First-principles data

Within DFT-HSE06, La-site Zr neighboring La-site Si in hexagonal lanthanum oxide (charge +1, spin 1/2, about Cs symmetry, nucleus: Zr with 5 O at 2.04 to 2.45 Å and 1 Si at 3.09 Å, part of the defect and with the most spin) (remark: hardly checked against measurements for such a metal; this charge is never the stable one; much of the isotropic part may be the PAW potential's error; the isotropic part is numerically unsure by about 3 MHz; the orbital term is left out, and may be large; the isotropic part lacks core polarization) is found to have an A(⁹¹Zr) principal value (smallest in magnitude) of -218 MHz, an A(⁹¹Zr) principal value (middle in magnitude) of -221 MHz and a largest-magnitude principal value of the ⁹¹Zr hyperfine tensor of -231 MHz.

Within DFT-HSE06, La on Hf's site next to Ta on Hf's site in HfZrO4 [Pc] (polar orthorhombic phase, Hf and Zr in alternate (001) planes, charge -1, spin 1/2, about C1 symmetry, nucleus: Zr with 7 O at 2.04 to 2.26 Å, 3.45 Å from the atom with the most spin) (remark: hardly checked against measurements for such a metal; the isotropic part is numerically unsure by about 3 MHz; the isotropic part lacks core polarization) is found to have an A(⁹¹Zr) principal value (smallest in magnitude) of -7.49 MHz, an A(⁹¹Zr) principal value (middle in magnitude) of -7.81 MHz and a largest-magnitude principal value of the ⁹¹Zr hyperfine tensor of -9.01 MHz.

Zr-site Nb neighboring O-site N in m-zirconia (charge -1, spin 1/2, on the O site with 4 Zr at a mean 2.21 Å, about C1 symmetry, nucleus: Zr with 6 O at 2.07 to 2.31 Å and 1 N at 2.19 Å, 3.34 Å from the atom with the most spin) was studied in DFT-HSE06 (remark: hardly checked against measurements for such a metal; the isotropic part is numerically unsure by about 3 MHz; the isotropic part lacks core polarization), where its A(⁹¹Zr) principal value (smallest in magnitude) equals -3.30 MHz, its A(⁹¹Zr) principal value (middle in magnitude) equals -5.19 MHz and its largest-magnitude principal value of the ⁹¹Zr hyperfine tensor equals -7.11 MHz.